Ga at the Σ5 (310)[001] symmetric tilt grain boundary in fcc Ag, substituting for Ag 1.8 Å from the boundary plane, one solute atom per 1.07 nm²; DFT-r2SCAN (remark: this method missed its lab check); segregation energy relative to a substitutional site in bulk Ag (negative = favorable segregation) -0.05 eV